HSE06//r2SCAN+rVV10 predicts that fluorinated anatase TiO2(101), with 5.2 terminal F and 5.2 bridging F per nm², after replacing 3.4 O per nm² by 2 F each (1.16 nm² cell) (remark: a rebuilt layer, which a real surface needn't reach) has a shift of the vacuum level from the unmodified surface (against the potential deep in the slab) of 0.09 eV.
HSE predicts that the complex formed by Si at the Ga position and an As monovacancy in GaAs (charge +1, spin 1/2, about Cs symmetry, nucleus: Ga with 3 As at 2.49 to 2.59 Å, 3.73 Å from the atom with the most spin, mean of 2 alike) (remark: this charge is never the stable one) has a net spin on the atom (in its Voronoi cell) of 0.047 electrons, a net s spin on the atom (in its PAW sphere) of 0.017 electrons, a net p spin on the atom (in its PAW sphere) of 0.016 electrons and a net d spin on the atom (in its PAW sphere) of 0.004 electrons.
HSE predicts that Au on Si's site in 3C-SiC (F-43m) (3C polytype, charge +2, spin 1/2, about C3v symmetry, nucleus: Au with 4 C at 2.09 to 2.10 Å, part of the defect, 2.1 Å from the atom with the most spin) (remark: transition-metal guests' couplings missed their lab check; the orbital term is left out, and may be large) has an isotropic ¹⁹⁷Au hyperfine coupling a of -74.6 MHz and an axial ¹⁹⁷Au hyperfine coupling b (A∥ = a + 2b) of 24.0 MHz.
HSE gives an Al atom (bonded to 1 H at 1.64 Å and 3 O at 1.72 to 1.78 Å; bonded to the added H; 1.8 Å into the amorphous Al2O3 from the interface) at an O vacancy with added 2 H (charge +2; 0.1 Å into the amorphous Al2O3 from the interface) in a stack of amorphous Al2O3 on amorphous InGa3Zn2O8 (remark: one small model of the interface; includes a wider rearrangement of the stack) an intrinsic-atomic-orbital (IAO) charge of Al (ground state) of 1.24 e.
HSE06//r2SCAN+rVV10 gives the reaction O(surface) + 2 HCl(g) → 2 Cl(surface) + H2O(g) on initially clean α-Al2O3(0001) slab in which 5.1 oxygen atoms per nm² have each been exchanged for 2 Cl (periodic surface cell, 1.37 nm² in area) (remark: not checked against measurements; a rebuilt layer, which a real surface needn't reach) a mean reaction energy (from 2.9 per nm² up to this coverage) of 0.39 eV.
r²SCAN predicts that Re at the Ti position in TiTaN2 (I41/amd, tetragonal) (chemically ordered alloy) (remark: not checked against measurements) has a solution energy (against bulk Re and bulk Ti) of 4.80 eV.
HSE06 band edges on the r2SCAN+rVV10 line-up predicts that a shorted capacitor of polar (Pca21) ZrO2 (001) between Ti-ended TiN(111) electrodes (8 cation planes thick, rock-salt TiN strained to fit the film, abrupt single-domain model, polarization counted from cubic fluorite, with 1/2 N added for each outermost cation at its top interface, polarized away from the top interface) (remark: this method missed its lab check; a band edge is near the Fermi level in r2SCAN+rVV10, so carriers may spill into the film; electrons in the film probably pin an interface's barrier) has an electron barrier (interface that the polarization points away from) of 1.34 eV, an electron barrier (interface that the polarization points toward) of 0.66 eV, a hole barrier (interface that the polarization points away from) of 4.23 eV and a hole barrier (interface that the polarization points toward) of 4.90 eV.
HSE gives Sc at the Zn position in MgZn3Se4 (P-43m, cubic) (chemically ordered alloy) (remark: a lower state may be missing; a further charge may be stable; this method missed its lab check) a highest stable charge of 1 e and a lowest stable charge of 0.00 e.
optB88-vdW on rev-vdW-DF2 geometries gives an ordered monolayer of the thiol C12H26S (R-SH → RS* + ½ H2, R = dodecyl) on bare CoSi2(111), ending in a Si-Co-Si trilayer (5.47 molecules per nm², 2 per cell) (remark: not checked against measurements; noisy by about 0.05 eV) a work function of the uncoated surface of 5.31 eV.
GGA-PBEsol gives the band of the Ga-O stretch of OH bonded to Ga and Ti (one mode per cell) at the reacting site after the step O-H* + TiCl4 → O-TiCl3* + HCl on OH-terminated amorphous InGaZnO4 (6.9 OH nm⁻²) (computational cell 1.2 nm² in area) (remark: one small patch, and a learned potential made the glass; the product may have lower forms) a mean length of the stretching bonds of 1.945 Å.
PBE0-D3(BJ)/SMD//B3LYP-D4 with no outer waters predicts that the aqueous conversion of [Sn(NO3)(OH)(H2O)] (roughly pyramidal, with the ion at the apex, singlet, ligand bound by 2 O) to [Sn(NO3)(OH)(H2O)3] (square pyramidal, singlet, ligand bound by 1 O) (balanced by liquid water; ligand, in any protonation state: nitrate) (remark: not checked against measurements) has a standard Gibbs energy change at 25 °C of 20.3 kJ/mol.
r2SCAN on HSE06 geometries predicts that In on Si's site next to Te on Si's site in diamond cubic Si (Fd-3m) (charge 0, spin 1/2, about C3v symmetry, nucleus: Si with 4 Si at 2.36 Å, 4.48 Å from the atom with the most spin, mean of 3 alike) (remark: the cell is far too small for this state) has a net spin on the atom (in its Voronoi cell) of 0.003 electrons.